DFT results

r²SCAN predicts that HfZr$_2$C$_2$ (P3m1) has a lattice constant a of 3.303 Å, a lattice constant c of 16.49 Å, a density of 8.204 g/cm³ and a mean distance to the nearest neighbour of 2.262 Å.